Calculated properties

## γ-indium monoselenide (space group R3m), +1.2% biaxial strain in the (10-10) plane
HSE06+D3 results
relative change in the (10-10) interplanar spacing: -0.471 %

## tetragonal Al5Ir2Co2Rh (space group P4/mmm)
MACE-MPA-0 (machine-learned potential) results
ΔH_f: -0.84 eV per atom

## monoclinic AlCr5 (space group C2/m)
BEEF-vdW results
ΔH_f: -0.02 eV per atom

## A-type dysprosium oxide
DFT-r2SCAN results
net magnetization: 2.00 μ_B/atom

## orthorhombic HfAg2Cs2S4 (space group C222)
PET-MAD-S 1.6 (machine-learned potential) results
lowest zone-centre optic mode frequency (negative when imaginary): 26.07 1/cm

## rhombohedral TiSiC2 (space group R3m)
rev-vdW-DF2 results
ΔH_f: 0.35 eV per atom

## monoclinic ordered Hf1.5Zr0.5C (space group Pm)
DFT-PBEsol results
cell volume per atom: 16.2 Å^3/atom

## tetragonal PtHf8 (space group I4/mmm)
DFT-PBEsol results
ΔH_f: -0.14 eV per atom

## AgInS2 (space group R-3m)
r2SCAN+D3(BJ) results
calculated VBM–CBM gap: 0.39 eV
observed: AgInS2 (chalcopyrite, I-42d): band gap 1.9 eV (direct, at unspecified low temperature, electroreflectance)

## orthorhombic Zn3Cu4 (space group Immm), at 7.5 GPa
DFT-HSE06 results
calculated VBM–CBM gap: 0.00 eV

## orthorhombic Sn3Cu2AuPd6 (space group Pmmm), -0.75% biaxial strain in the (010) plane
DFT (LDA) results
electronic density of states near the Fermi level (within about 0.4 eV): 0.453 states/eV per atom

## GeSnO4 (space group C2), at 7.5 GPa
DFT-PBEsol results
cell volume per atom: 13.1 Å^3/atom

## Zr2WHf2C5 (space group R-3m)
DFT-r2SCAN results
cell volume per atom: 12.2 Å^3/atom

## L12 CrPt3 (space group Pm-3m), +3% biaxial strain in the (110) plane
DFT-PBEsol results
calculated VBM–CBM gap: 0.00 eV

## rhombohedral Tl2O (thallium(I) oxide) (space group R-3m), +0.75% uniaxial strain along [11-20]
LDA (VWN) results
calculated VBM–CBM gap: 0.46 eV

## tetragonal ordered NaZnAs0.5P0.5 (space group P-4m2)
DFT-r2SCAN results
bulk modulus B: 52 GPa

## tetragonal CdMnSc2C (space group P4/mmm)
PET-OMat-S (machine-learned potential) results
remark: not the ground state
cell volume per atom: 16.1 Å^3/atom

## MnCo3Al2Ga2 (space group P4/mmm), P4/mmm order with 8% unlike pairs
DFT-PBEsol results
cell volume per atom: 11.7 Å^3/atom

## tetragonal ordered In0.2Ga0.4Al0.4P (space group I-4m2)
PET-OMat-S (machine-learned potential) results
lowest zone-centre optic mode frequency (negative when imaginary): 66.03 1/cm

## tetragonal Ru2Sr3Se7 (space group I4/mmm)
TPSS results
electronic density of states near the Fermi level (within about 0.4 eV): 0.717 states/eV per atom

## tetragonal AgCu3 (space group I4/mmm), on the lattice of Cu3In
DFT-PBEsol results
remark: doubtful
Fermi velocity averaged over the Fermi surface: 10.83 10⁵ m/s

## GaAl5B2N8 (space group P3m1)
DFT-HSE06 results
calculated VBM–CBM gap: 4.81 eV

## orthorhombic Li2O (lithium oxide) (space group Pnma)
r2SCAN0 results
calculated VBM–CBM gap: 8.92 eV
observed: Li2O (Fm-3m): band gap 8.0 eV (single crystal)

## 2H-tantalum disulfide (space group P63/mmc), -0.5% biaxial strain in the (0001) plane
r2SCAN+D3(BJ)-ATM results
electronic density of states near the Fermi level (within about 0.2 eV): 0.750 states/eV per atom
strain energy E_s: 0.772 meV/atom
mean in-plane stress (negative in compression): -1.431 GPa

## NdCuO3 (space group Pm-3m)
DFT-PBEsol results
cell volume per atom: 10.7 Å^3/atom

## tetragonal InNb8 (space group I4/mmm)
DFT-PBEsol results
second-order elastic constant C33: 253.7 GPa
second-order elastic constant C44: 54.15 GPa
isotropic Poisson ratio (VRH): 0.385
polycrystalline longitudinal elastic wave velocity v_l: 5.074 km s⁻¹
shear sound speed (polycrystalline): 2.192 km s⁻¹
Debye temperature from elastic wave velocities: 281.6 K

## monoclinic Pd4CuSe (space group C2/m)
DFT-HSE06 results
remark: doubtful: it includes the strain energy of another functional's geometry
ΔH_f: -0.21 eV per atom

## orthorhombic CrSCl (chromium sulfide chloride) (space group Pmmn)
DFT (LDA) results
largest atomic spin magnetic moment: 2.712 μB
MCA energy (positive for easy-axis anisotropy): -0.013 meV/atom
MCA energy density (+ easy axis, − easy plane): -0.107 MJ/m³
M_orb for the most magnetic atomic species: -0.030 μB

## rhombohedral NiSrF6 (space group R-3)
DFT-PBEsol results
calculated VBM–CBM gap: 1.54 eV

## RbCuF6 (space group R-3)
evGW0@r2SCAN results
calculated VBM–CBM gap: 4.91 eV

## monoclinic MoPdO4 (space group P2/c)
optB88-vdW results
electronic density of states near the Fermi level (within about 0.4 eV): 0.463 states/eV per atom

## monoclinic ordered In0.6Al0.4P0.2Sb0.8 (space group C2), +1.5% biaxial strain in the (001) plane
PET-OMAD-S (machine-learned potential) results
cell volume per atom: 30.6 Å^3/atom